At the rev-vdW-DF2 level, Ba2AuAg3Ge4 (space group No. 115) (under 6 GPa pressure) shows an electronic density of states near the Fermi level (within about 0.2 eV) of 0.475 states/eV per atom.